Simulation summary

| Formula | Space group | System | Functional | Remark | Result |
|---|---|---|---|---|---|
| Lu4O5 | I212121 | - | r2SCAN meta-GGA | - | enthalpy of formation -3.52 eV per atom |
| AuHfTiO5 | P-1 | - | r2SCAN+U | - | calculated minimum vertical gap between the valence and conduction bands 0.54 eV |
| TiSbO2 | Cmc21 | - | r2SCAN+U+rVV10 | - | calculated VBM–CBM gap 0.00 eV |
| Ca4Ga2SnN6 | C2/m | - | r2SCAN meta-GGA | - | density 4.58 g/cm3; E_coh 4.32 eV per atom |
| FeSeF7 | Cmc21 | - | r2SCAN+U | - | calculated minimum vertical gap between the valence and conduction bands 3.79 eV |
| K6Hg3PbSn2 | Cmcm | - | r2SCAN+rVV10 | - | magnetic moment 0.00 μ_B/atom |
| SrZrN2 | P-6m2 | - | r2SCAN meta-GGA | - | V/N 14.4 A^3/atom |
| NaNiO2 | C2/c | - | a test of r2SCAN's magnetic order (no splitting calculated) | - | mean altermagnetic spin-splitting energy calculated with the HSE06 hybrid functional 0.000 eV |
| YMoSbO7 | P2/c | - | r2SCAN+rVV10 | - | enthalpy of formation -2.41 eV per atom |
| Cu2Mo2O5 | Pmma | - | r2SCAN+rVV10 | - | enthalpy of formation -1.59 eV per atom |
| SrCuZnF7 | P21/m | - | r2SCAN meta-GGA | - | magnetic moment 0.00 μ_B/atom |
| Mn3InAl5 | P4/nmm | - | r2SCAN meta-GGA | the magnetic order is undecided | maximum local magnetic moment 3.37 μB; μ_0M_s 0.01 T; magnitude of the spin polarization at the Fermi level 8 %; energetic preference for ferromagnetism over the lowest-lying alternative ordering -30 meV per magnetic atom |
| AgInS2 | Pnma | (100) surface | r2SCAN meta-GGA | - | ionisation energy 6.16 eV |
| BaMgPb | P4/nmm | - | r2SCAN with spin-orbit coupling | - | signed inversion gap at the r2SCAN level (positive if normal, negative if inverted) -0.06 eV |
| Ca3CuOsO6 | R-3c | - | r2SCAN+U | - | V/N 12.3 A^3/atom |
| Co7B | Im-3m | double counting: fixed, bands: pbesol, kelvin: 600 | PBEsol+DMFT at 600 K with a fixed double counting, paramagnetic | - | DMFT-calculated electronic gap of the paramagnet 0.0 eV; ratio of the DMFT effective mass to the band mass 3.09; Sommerfeld coefficient γ per formula unit from DMFT 272.3 mJ/(mol K²); largest long-lived local moment of the paramagnet along a single axis from dynamical mean-field theory 1.28 μB; maximum root-mean-square z component of the instantaneous local moment in DMFT 1.75 μB |
| BaV3O8(0 1 0) | P21/m | - | r2SCAN meta-GGA | - | E_surf 0.64 J/m^2 |
| LiFe3Co3P4 | P-6m2 | double counting: fixed, kelvin: 600 | PBEsol+DMFT at 600 K with a fixed double counting, paramagnetic | - | DMFT-calculated electronic gap of the paramagnet 0.0 eV; ratio of the DMFT effective mass to the band mass 1.70; Sommerfeld coefficient γ per formula unit from DMFT 41.4 mJ/(mol K²); largest long-lived local moment of the paramagnet along a single axis from dynamical mean-field theory 0.70 μB; maximum root-mean-square z component of the instantaneous local moment in DMFT 1.84 μB |
| BiGaO3(1 3 0) | Cmcm | - | r2SCAN meta-GGA | - | E_surf 0.48 J/m^2 |
| Y2TiN2 | C2 | - | r2SCAN meta-GGA | - | magnetic moment 0.01 μ_B/atom |
| Sr2GeO3 | P21/c | - | r2SCAN meta-GGA | - | V/N 16.2 A^3/atom |
| Sn2O | P-1 | - | r2SCAN+rVV10 | - | V/N 24.3 A^3/atom |
| Tl2Ni2O7 | Fd-3m | - | r2SCAN meta-GGA | - | shear modulus 99 GPa; E 256 GPa |
| YGa3O6 | Pna21 | - | r2SCAN meta-GGA | - | magnetic moment 0.00 μ_B/atom |